crystal & space group & system & theory & remark & result & expt. \\
\hline
ZrS2 & P63mc & Sb substituting for Zr, 1 in 8 & DFT-PBEsol & doubtful: it includes the strain energy of another functional's geometry & ΔE$_{sub}$ 4.85 eV & - \\
MgAs4 & P21/c & - & DFT-HSE06 & - & ΔH$_{f}$ -0.31 eV/atom & MgAs4 (P41212): formation enthalpy -126 kJ/mol (298 K) \\
monoclinic InCoTi$_{2}$ & C2/m & (100) face, 6.2 Å thick film & DFT-HSE06 & - & work function 3.12 eV & - \\
tetragonal Ru$_{2}$ZrSiGe & I4mm & - & PBEsol+DMFT & - & long-time d-shell moment in the paramagnet (maximum over sites) 0.047 μB; largest unscreened (instantaneous) d-shell local moment 1.431 μB; mass enhancement factor 1.075 & - \\
trigonal SrSiBi$_{2}$O$_{8}$ & P-3 & - & DFT-r2SCAN & - & highest Γ-point phonon frequency of the simulation cell 746.9 cm-1 & - \\
hexagonal WNb$_{4}$C$_{2}$N$_{3}$ & P-6m2 & Mo-for-W substitution, 1 of 4 replaced & SCAN+rVV10 & doubtful: it includes the strain energy of another functional's geometry & ΔE$_{sub}$ -0.27 eV & - \\
tetragonal In$_{3}$Zn$_{2}$ & P4/mbm & (100) face, 3.6 Å thick film & DFT-PBEsol & - & specific surface energy 0.68 J m⁻² & - \\
orthorhombic AuSrP & Immm & Sb-for-P substitution, 1 of 8 replaced & DFT-r2SCAN & doubtful & electronic DOS in a window of about ±0.4 eV centered on the Fermi energy 0.095 states/eV per atom & - \\
Y5HfP6 & C2/m & (010) surface, 11.7 Å film & DFT-PBEsol & - & work function 3.43 eV & - \\
Pb3O4 & P42/mbc & Cr substituting for Pb (6-fold site), 1 in 12 & DFT (LDA) & doubtful: it includes the strain energy of another functional's geometry & ΔE$_{sub}$ -2.04 eV & - \\
tetragonal Y$_{2}$Mg & P4/mmm & (110) face, 10.3 Å thick film & WC & doubtful: it includes the strain energy of another functional's geometry & specific surface energy 1.08 J m⁻² & - \\
Mn & I-43m & - & DFT-r2SCAN & doubtful & electronic DOS in a window of about ±0.4 eV centered on the Fermi energy 0.838 states/eV per atom; DOS spin polarization near E$_{F}$ -6.41 %; largest local spin magnetic moment μ$_{spin}$ 4.247 μB & ordered moment 1.9 μB (α-Mn, for Mn, first of four inequivalent Mn sites) \\
tetragonal ordered CsKTe$_{0.75}$Se$_{0.25}$ & I4mm & - & DFT-PBEsol & - & ΔH$_{f}$ -1.03 eV/atom & - \\
tetragonal V$_{2}$Se & P4/nmm & I-for-Se substitution, 1 of 8 replaced & TM & - & electronic DOS in a window of about ±0.4 eV centered on the Fermi energy 0.813 states/eV per atom & - \\
FeCuSb2Te2 & Pmc21 & - & PET-OMat-S (machine-learned potential) & not the ground state & modulus of rigidity (Hill average) 11.27 GPa; polycrystalline Young's modulus (Hill) 31.13 GPa; highest Γ-point phonon frequency of the simulation cell 210.2 cm-1; enthalpy of mixing ΔH$_{mix}$ from the Pnma end members CuSbTe and FeSbTe 5.426 meV/atom; polycrystalline Poisson's ratio ν (Hill average) 0.382; longitudinal sound speed in the polycrystalline material 3.188 km/s & - \\
tetragonal CuPN$_{2}$ & I-42d & Pd-for-Cu substitution, 1 of 16 replaced & mBEEF & - & M$_{tot}$ per cell 1 μB; largest local spin magnetic moment μ$_{spin}$ 0.632 μB & - \\
KRhTe2 & R3m & (11-20) surface, 4.1 Å film & DFT-PBEsol & - & specific surface energy 0.52 J m⁻² & - \\
tetragonal Co$_{2}$MoTi$_{3}$ & P4/mmm & - & EAM (force field) & - & modulus of rigidity (Hill average) 51.56 GPa; polycrystalline Young's modulus (Hill) 137.5 GPa; elastic stiffness constant C$_{11}$ 173.8 GPa; elastic stiffness constant C$_{12}$ 119.3 GPa; elastic stiffness constant C$_{13}$ 122.9 GPa; elastic stiffness constant C$_{33}$ 161.6 GPa & - \\
tetragonal ordered Rb$_{0.5}$K$_{0.5}$MnF$_{3}$ & I-42m & - & PET-OMat-S+D3(BJ) (machine-learned potential) & not the ground state & V/N 15.5 Å^3/atom & - \\
TiPtSi & Pnma & neutral Li interstitial, 24-atom cell, from the pure elements & DFT (LDA) & doubtful: it includes the strain energy of another functional's geometry & E$_{form}$ 2.66 eV & - \\
monoclinic LaSbO$_{4}$ & C2/c & (001) face, 4.1 Å thick film & HISS & - & electron affinity χ 2.44 eV & - \\
Ni3Sn & I4/mmm & - & DFT-HSE06 & - & electronic DOS in a window of about ±0.4 eV centered on the Fermi energy 0.416 states/eV per atom & - \\
rhombohedral Zn$_{3}$Cd$_{4}$S$_{6}$Se & R3m & neutral Se-on-S antisite defect (site 1 of 6), calculated in a cell of 42 atoms & DFT-PBEsol & - & computed width of the largest electronic gap close to E$_{F}$ 0.691 eV; computed HOMO-LUMO energy gap ΔE$_{HL}$ 0.691 eV & - \\
tetragonal Co$_{3}$Rh & P4/mmm & (110) face, 7.2 Å thick film & DFT-PBEsol & - & specific surface energy 2.67 J m⁻² & - \\